First-principles data

## strontium polonide (Fm-3m), (001)-oriented surface, 10.1 Å thick film
HSEsol results
theoretical Eg^dir: 2.427 eV

## AgPbI3 (Cmc2_1), isolated sheet, 1-layer
LDA results
valence band maximum below the vacuum level: 6.33 eV

## Cu3In (P6_3/mmc)
r2SCAN results
formation energy per atom: -0.01 eV per atom

## K3Ag3As2 (R-3m)
vdW-DF3-opt2 results
formation energy per atom: -0.37 eV per atom

## CrPd5P (P4/mmm), neutral P-on-Cr antisite, 28-atom cell, from the pure elements
PBEsol results
defect formation energy: -0.32 eV

## PdNi7Ge4 (Pm), substitutional Fe impurity at the Ni site (site 2 of 7), sublattice concentration 1/14
vdW-DF results
mean density of states in a window of roughly ±0.4 eV centred on EF: 0.506 states/eV per atom

## plumbic oxide (Pnma)
HSE06 results
remark: doubtful: the average over energy may be far from the value at the Fermi level itself, and can even change the other way
mean density of states in a window of roughly ±0.4 eV centred on EF: 0.179 states/eV per atom

## TaWMo3N5 (P3m1), neutral vacancy on the N sublattice (site 3 of 5), 40-atom supercell, referenced to the pure elements
r2SCAN results
remark: doubtful
defect formation energy: 2.31 eV